Simulation summary

At the PBE0-D3(BJ) on r2SCAN+rVV10 geometries level, one Ne atom in glassy Ga₂O₃ (at one cell's lowest site, centred 2.72 Å from the nearest atom of the undisturbed glass, closest contact Ne to O 2.78 Å) (remark: not checked against measurements; a learned potential made the glass) shows an insertion energy (from the gas phase, negative when bound) of 0.04 eV. According to HSE06, a C atom (bonded to 1 C at 1.65 Å and 3 Si at 1.88 to 1.95 Å; 1.2 Å from the defect's centre; 1.3 Å into the 4H-SiC from the interface at the Si face (0001) of 4H-SiC) at a regular C-C bond with added 2 H (charge +2; 0.1 Å into the 4H-SiC from the interface at the Si face (0001) of 4H-SiC) in a stack of SiO2 on the polar faces of 4H-SiC (model 4) (remark: one small model of the interface; a bond of the stack has broken; the named bond stays whole, and another breaks) has a ground-state intrinsic atomic orbital charge q_IAO of C of -0.79 e. At the PBE0-D3(BJ)//ωB97X-D3(BJ) level, the post-reaction complex of the ligand exchange RuF₅ + GeH₄ → RuHF₄ + GeH₃F in the gas phase (quartet) (remark: not checked against measurements) shows a H − H(separated reactants) at 298 K of -191.7 kJ mol⁻¹. According to DD-PBE0 on HSE06 geometries, the B–P complex (B_Si–P_Si) in sinoite (Si₂N₂O) (charge -1, spin 1/2, about C1 symmetry, nucleus: Si with 1 O at 1.63 Å and 3 N at 1.71 to 1.74 Å, 3.16 Å from the atom with the most spin) (remark: this charge is never the stable one) has a net unpaired spin inside the atomic Voronoi polyhedron of 0.020 electrons.